Calculated properties

Q: What does rev-vdW-DF2 give for the band of the bend of SiH bonded to two Cl and Ge (the lower in wavenumber of 2 such; one mode per cell) at the reacting site after the step SiHCl3(g) → SiHCl2* + Cl* (at two bonded surface atoms (bare Ge and bare Ge)) on H/Si(110) (H-capped everywhere but the reacting site) (1.3 nm² supercell) (remark: not checked against measurements; the product may have lower forms)?
A: The out-of-plane IR intensity per cell is 57 km/mol.

Q: What does GGA-PBEsol give for the band of the symmetric N-H stretch of weakly hydrogen-bonded NH2 bonded to Si (one mode per cell) at the reacting site before the step N-HfCl(NH2)2* + NH3 → N-Hf(NH2)3* + HCl (earlier: HfCl4 binds at N-H and loses Cl as HCl, then NH3 replaces the grafted group's Cl with NH2, releasing HCl (twice)) on β-Si3N4(0001) with surface densities of 6.0 nm⁻² for NH2 and 6.0 nm⁻² for NH (1.5 nm² supercell) (remark: not checked against measurements)?
A: The out-of-plane IR intensity per cell is 0.2 km/mol.

Task: estimate the rev-vdW-DF2 result for the band of the rock of CH3 bonded to N (the 3rd highest in wavenumber of 4 such; one mode per cell) at the reacting site after the step SiMe3(NMe2) → SiMe3* + NMe2* on bare Ge(100), with buckled dimers (p(2×2)) (1.3 nm² cell) (remark: not checked against measurements; the product may have lower forms).
Answer: out-of-plane IR intensity per cell 0.0 km/mol

Task: estimate the rev-vdW-DF2 result for the band of the bend of OH bonded to Si (mixed with the Si-O stretch of OH bonded to Si; motion of the slab's own bonds; the lower in wavenumber of 2 such; 3 modes per cell) at the reacting site after the step Zn-O-H* + HfCl4 → Zn-O-HfCl3* + HCl (earlier: ZnMe2 binds at O-H and loses Me as CH4, then H2O replaces the grafted group's Me with OH, releasing CH4) on hydroxylated α-cristobalite SiO2(101) (single silanols, 4.9 OH/nm²) (1.6 nm² supercell) (remark: not checked against measurements; the product may have lower forms).
Answer: out-of-plane IR intensity per cell 360 km/mol

Task: estimate the rev-vdW-DF2 result for the band of the scissor of CH2 bonded to C and Ir (mixed with the antisymmetric deformation of CH3 bonded to C; one mode per cell) at the reacting site before the step Et* + H* → C2H6 (earlier: C2H6 dissociates at a bond to H) on clean Ir(111) (1.0 nm² supercell) (remark: not checked against measurements).
Answer: out-of-plane IR intensity per cell 0.0 km/mol

Task: estimate the GGA-PBEsol result for the band of the scissor of CH2 bonded to C and O (3 modes per cell) at the reacting site after the step O-H* + Si(OEt)4 → O-Si(OEt)3* + EtOH on amorphous InGaZnO4 with a surface OH density of 6.9 nm⁻² (1.2 nm² supercell) (remark: not checked against measurements; one small patch, and a learned potential made the glass; the product may have lower forms).
Answer: out-of-plane IR intensity per cell 4.1 km/mol

Task: estimate the GGA-PBEsol result for the band of the symmetric Ru-C stretch of CH2 bonded to C and three Ru (mixed with the skeletal bend at Ru bonded to C and 9 Ru; 2 modes per cell) at the reacting site after the step ZnEt* → Zn* + Et* (earlier: ZnEt2 dissociates at its bond to Et) on clean Ru(0001) (1.0 nm² supercell) (remark: not checked against measurements; the product may have lower forms).
Answer: out-of-plane IR intensity per cell 0.2 km/mol

Q: What does r2SCAN+rVV10 give for the band of the symmetric Mo-F stretch of F bonded to Mo (one mode per cell) at the reacting site after the step O-H* + O-MoF5* → (O)2MoF4* + HF (earlier: MoF6 binds at O-H and loses F as HF) on hydroxylated α-Al2O3(0001) surface with 15.3 bridging OH groups per nm² (1.4 nm² supercell) (remark: not checked against measurements; the product may have lower forms; less sure, as it couples to atoms that were held)?
A: The out-of-plane IR intensity per cell is 47 km/mol.